| Compound | System | Functional | Remark | Result |
|---|---|---|---|---|
| a-HfO2 (6.7 OH/nm²) | reaction Hf(NMe2)4 → HfC8H24N4(H)* (in which the surface's O-H bond parts, with what it took from the surface in brackets; Hf(NMe2)4 = tetrakis(dimethylamido)hafnium) at a full inhibitor layer of butylphosphonic acid (bound by BuPO3H2 + OH* → PC4H10O3* + H2O; 3.3 per nm²), 1.19 nm² cell | HSE06-D3(BJ)//r²SCAN+rVV10 | not checked against measurements; an unconfirmed saddle; one patch of a glass that a learned potential made | transition-state energy relative to the separated reactants 0.54 eV; energy barrier with respect to the adsorbed state 1.33 eV; inhibitor-induced shift in transition-state energy (inhibited minus uninhibited surface, each at its best site) 3.01 eV |
| single Sn adatom on monolayer MoS2 | - | transition-state theory on r²SCAN+rVV10 | this method missed its lab check on barriers; functionals disagree on its spin | Γ_hop per path in the easiest direction at 25 °C 1.6e+08 s⁻¹; Γ_hop per path in the easiest direction at 100 °C 7.3e+08 s⁻¹; Γ_hop per path in the easiest direction at 250 °C 4.1e+09 s⁻¹; Γ_hop per path in the easiest direction at 400 °C 1.1e+10 s⁻¹ |